r²SCAN+U+rVV10 run on triclinic lithium tungsten chloride LiWCl₆ (P1) finished: d_NN(W–Cl) = 2.25 Å, d_NN(Li–Cl) = 2.47 Å
HSE06 hybrid DFT run on tetragonal magnesium iron aluminum oxide MgFeAlO₄ (P4₁22) finished: max. abs. magnetic moment per Fe atom (within atomic spheres) = 4.04 μB, max. abs. magnetic moment per O atom (within atomic spheres) = 0.17 μB
r²SCAN+rVV10 shifted to the HSE06 gap run on Fr4NpO5 (I4) finished: n_∞ = 1.86, clamped-ion dielectric permittivity ε(∞) = 3.48, real refractive index (589 nm) = 1.90, zero-frequency electronic birefringence Δn(0) = 0.082, optical birefringence at 589 nm = 0.086, ν_d = 37
r2SCAN meta-GGA run on orthorhombic barium ruthenium oxide Ba₅Ru₃O₁₂ (Pnma) finished: hole mass along the b-axis = 3.8 m_0
r2SCAN meta-GGA run on tetragonal yttrium rhodium copper germanide YRhCuGe₂ (I4̄m2) finished: interband contribution to ε_2 at 3 eV = 10, interband contribution to ε_2 at 5 eV = 8.5
r2SCAN meta-GGA run on trigonal calcium indium gallium fluoride CaInGaF₆ (P312) finished: Bader volume averaged over Ca sites = 12.2 Å³, Bader volume averaged over In sites = 31.1 Å³, Bader volume averaged over Ga sites = 6.5 Å³, Bader volume averaged over F sites = 16.9 Å³
r2SCAN meta-GGA run on orthorhombic Ni₁₄PtSn intermetallic (Amm2) finished: Ni 3d PDOS at E_F (states/eV/Ni atom) = 0.98, Pt 5d PDOS at E_F (states/eV/Pt atom) = 0.35, Sn 5s PDOS at E_F (states/eV/Sn atom) = 0.068, Sn 5p PDOS at E_F (states/eV/Sn atom) = 0.19
r²SCAN+rVV10 run on orthorhombic ScSe₂S (Cmcm) finished: bulk modulus B = 63 GPa
r2SCAN meta-GGA run on Hf2MoZn (P4/mmm) finished: Hf 5d PDOS at E_F (states/eV/Hf atom) = 0.80, Mo 4d PDOS at E_F (states/eV/Mo atom) = 0.88, Zn 3d PDOS at E_F (states/eV/Zn atom) = 0.020
r2SCAN meta-GGA run on orthorhombic Y₂B₄C (Immm) finished: occupation n_4d per Y atom = 1.9, barycentre of the filled part of the Y 4d band referenced to the Fermi energy = -3.36 eV, occupation n_2p per B atom = 2.4, barycentre of the filled part of the B 2p band referenced to the Fermi energy = -3.95 eV, occupation n_2p per C atom = 3.3, barycentre of the filled part of the C 2p band referenced to the Fermi energy = -4.68 eV
r2SCAN meta-GGA run on cubic LaPt₄Sn intermetallic (F4̄3m) finished: Pt–Pt nearest-neighbor distance = 2.71 Å, d_NN(Pt–Sn) = 3.19 Å, d_NN(La–Pt) = 3.20 Å
r2SCAN meta-GGA run on RbNaZrO3 (C2/c) finished: electron effective mass m* = 0.53 m_0